{"formula": "Mg₂PdAu₈(001) slab", "sg": "C2/m, no. 12", "case": "d_slab = 12.4 Å", "xc": "DFT (PBEsol)", "density of electronic states g(E) within roughly 0.2 eV on either side of the Fermi level [states/eV per atom]": 0.303}
{"formula": "SrMgPdSi₂", "sg": "I4̄m2, no. 119", "xc": "HSE06 hybrid DFT", "density of electronic states g(E) within roughly 0.2 eV on either side of the Fermi level [states/eV per atom]": 0.255}
{"formula": "ScAgSn(101̄0) slab", "sg": "P6₃mc, no. 186", "case": "d_slab = 11.8 Å", "xc": "TASK", "density of electronic states g(E) within roughly 0.2 eV on either side of the Fermi level [states/eV per atom]": 0.283}
{"formula": "Ca₄Ag₂ZnGa", "sg": "R3̄m, no. 166", "xc": "r2SCAN+D3(BJ)+SOC", "density of electronic states g(E) within roughly 0.2 eV on either side of the Fermi level [states/eV per atom]": 0.515}
{"formula": "V₅Mo₃", "sg": "P4/mmm, no. 123", "xc": "r2SCAN+rVV10", "density of electronic states g(E) within roughly 0.2 eV on either side of the Fermi level [states/eV per atom]": 1.027}
{"formula": "NbWPd₂Si₂(010) slab", "sg": "P2₁/m, no. 11", "case": "d_slab = 3.7 Å", "xc": "DFT (PBEsol)", "density of electronic states g(E) within roughly 0.2 eV on either side of the Fermi level [states/eV per atom]": 0.705}
{"formula": "PdAg₄Sn", "case": "(100) thin film, around 9 Å in thickness, indices relative to the ordered structure's axes, outermost Ag exchanged for Cu", "xc": "r2SCAN meta-GGA", "density of electronic states g(E) within roughly 0.2 eV on either side of the Fermi level [states/eV per atom]": 0.396}
{"formula": "CaAuAl(100) slab", "sg": "P4/nmm, no. 129", "case": "d_slab = 10.7 Å", "xc": "r2SCAN meta-GGA", "density of electronic states g(E) within roughly 0.2 eV on either side of the Fermi level [states/eV per atom]": 0.563}